At the GGA-PBE level, a (110) thin film of ordered Mg$_{0.5}$Cd$_{0.5}$ (about 8 Å thick, with lead in place of the outermost cadmium) shows an electronic DOS in a window of about ±0.2 eV centered on the Fermi energy of 0.332 states/eV per atom.
According to GGA-PBEsol, rhombohedral LaNi$_{2}$Si (11$\bar{2}$0) (R$\bar{3}$m, rhombohedral) (d$_{slab}$ = 6.0 Å) has an electronic DOS in a window of about ±0.2 eV centered on the Fermi energy of 1.019 states/eV per atom.
According to GGA-PBEsol, WC-type MoC (11$\bar{2}$0) (d$_{slab}$ = 8.7 Å) has an electronic DOS in a window of about ±0.2 eV centered on the Fermi energy of 0.458 states/eV per atom.
At the GGA-PBEsol level, VMoH (Cm) shows an electronic DOS in a window of about ±0.2 eV centered on the Fermi energy of 0.405 states/eV per atom and an average Fermi velocity of 5.282 10⁵ m/s.
According to GGA-PBE, the (100) surface of Y2AlSi2 (Immm) (8.2 Å film) (remark: doubtful) has an electronic DOS in a window of about ±0.2 eV centered on the Fermi energy of 0.741 states/eV per atom.
At the GGA-PBE level, a (010) film of HfWO4 (about 10 Å thick ({110} on the underlying tetragonal axes), with Se for the outermost O) shows an electronic DOS in a window of about ±0.2 eV centered on the Fermi energy of 0.649 states/eV per atom.
At the GGA-PBE level, cubic Be$_{2}$MnCo (110) (Fm$\bar{3}$m, cubic) (d$_{slab}$ = 5.6 Å) shows an electronic DOS in a window of about ±0.2 eV centered on the Fermi energy of 0.673 states/eV per atom, a spin polarization P close to the Fermi level of -22.28 % and a max. atomic spin moment m$_{s}$ of 3.081 μ_B.
According to GGA-PBE, tetragonal RuPd$_{2}$NiGe$_{2}$ (100) (P4/nmm, tetragonal) (d$_{slab}$ = 3.6 Å) has an electronic DOS in a window of about ±0.2 eV centered on the Fermi energy of 1.017 states/eV per atom.